Calculated properties

Task: estimate the GAM result for intermetallic Hf7NbRh2Zn2 [#139] (dopants on mutually distant sites).
Answer: DOS within ~0.4 eV of EF 0.662 states/eV per atom

Task: estimate the r²SCAN result for a (100)-oriented Pb3S2Se surface [#71] (10.5 Å thin film).
Answer: electron affinity (EA) 4.22 eV

Q: What does GGA-PBEsol give for the (10-10) surface of CsK2At3 [P-3m1] (9.0 Å film)?
A: The surface formation energy is 0.23 J/m^2.

Task: estimate the GW (G0W0 from HSE06) result for a neutral Sc-on-Ga antisite in Sc2Ga2GeO8 [C2/m] (26-atom cell).
Answer: theoretical maximum bandgap in the neighbourhood of the Fermi energy 5.873 eV and theoretical energy gap between occupied and unoccupied states 5.873 eV